Simulation summary

2H-AlCuO2 (P63/mmc) | PBE | calculated direct band gap: 2.553 eV
Sc₃GaO₆ (R3̄, #148) | LDA | energy difference ΔE with respect to the R3 ordered configuration: -5.947 meV/atom
Mo4Se5Te3 (Pm) | PBE+D3(BJ) | calculated VBM–CBM gap: 0.6 eV
Al7P4As3 (R3m), R3m order with 29% unlike pairs | PBE | volumetric mass density: 2.902 g cm⁻³ | average nearest-neighbor distance: 2.407 Å | a-axis length: 3.960 Å | lattice parameter c: 67.92 Å
tin(IV) oxide (P3₁21, #152) | PBEsol | ΔE relative to P6222: -94.41 meV/atom
WTi₃Si₄ (Pmm2, #25), -0.5% uniaxial strain along [001] | r²SCAN (remark: doubtful: the average over energy may be far from the value at the Fermi level itself, and can even change the other way) | DOS near EF (about ±0.2 eV): 0.436 states/eV per atom
VCoSi (Pnma, #62) | PW91 (remark: doubtful: the average over energy may be far from the value at the Fermi level itself, and can even change the other way) | DOS near EF (about ±0.4 eV): 0.751 states/eV per atom
CaCrF₅ (C2/c, #15) | r²SCAN | largest local magnetic moment (spin contribution): 2.850 Bohr magnetons
tungsten triselenide (P4/nmm, #129) | PBEsol | formation energy from the elements: 0.2 eV per atom
ordered Si₀.₈₇₅Ge₀.₁₂₅ (P4̄3m, #215) | GW (G0W0 from PBE) | calculated VBM–CBM gap: 0.9 eV
ScTeCl, nanosheet, +1% biaxial strain in its plane | PET-MAD-S 1.6 (machine-learned potential) | strain energy: 1.392 meV/atom | average in-plane stress (tensile positive): 0.485 N/m
SnGeS2, sheet, on the lattice of SnGeSe2 | rev-vdW-DF2 | calculated direct band gap: 1.649 eV
ordered Mg₀.₂₅Cd₀.₅Zn₀.₂₅O (Pm, #6), +0.8% biaxial strain in the (100) plane | PBEsol | longest Cd–neighbour distance in the first coordination sphere: 2.257 Å | out-of-plane strain ε⊥ for the (100) orientation: -1.595 %
PdCuSnBi (P3m1, #156) | LAK (remark: doubtful: it includes the strain energy of another functional's geometry) | formation energy from the elements: 0.0 eV per atom
rhombohedral LaGaO3 (R-3c), -1.2% biaxial strain in the (0001) plane | PET-OMAD-S+D3(BJ) (machine-learned potential) | lowest zone-centre optic mode frequency (negative when imaginary): 97.73 cm-1
BiAsSe₂Te (R3m, #160) | GLLB-SC (remark: doubtful) | me*: 0.14 m_0
Zr2Rh4AlSb (R-3m) | LDA (remark: doubtful: it includes the strain energy of another functional's geometry) | formation energy from the elements: -0.8 eV per atom
indium orthoniobate (Cmmm, #65), at 15 GPa | PBEsol | a-axis length: 6.618 Å | b-axis length: 6.733 Å | lattice parameter c: 3.096 Å | volumetric mass density: 6.541 g cm⁻³ | average nearest-neighbor distance: 1.967 Å | ⟨d⟩ from the In site to its 6 NNs: 2.096 Å
magnesium titanium trioxide (R3m, #160) | rigid-ion Morse (force field) | lowest zone-centre optic mode frequency (negative when imaginary): 95.58 cm-1
Ge₃Si₃P₄As₂, nanosheet, +1% biaxial strain in its plane | HSE06@PBE (remark: doubtful) | electron affinity (EA): 3.6 eV
Mo₂Ru₃ (R3̄m, #166), -2% biaxial strain in the (10-10) plane | PBE | DOS near EF (about ±0.2 eV): 1.219 states/eV per atom | strain energy: 18.90 meV/atom | mean in-plane normal stress in the tension-positive convention: -10.44 GPa
scandium monoarsenide (P6₃/mmc, #194), started as NiAs type | MACE-MPA-0 (machine-learned potential) | ΔE relative to the B1 phase: 107.6 meV/atom
Ge2N2O (Cmc21), +0.5% biaxial strain in the (001) plane | PET-MAD-S 1.6 (machine-learned potential) | strain energy: 0.431 meV/atom | mean in-plane normal stress in the tension-positive convention: 0.978 GPa
SrTaP₂Cl (Ima2, #46), +1.2% biaxial strain in the (001) plane | PBEsol | longest Sr–neighbour distance in the first coordination sphere: 3.662 Å | out-of-plane strain ε⊥ for the (001) orientation: -1.671 %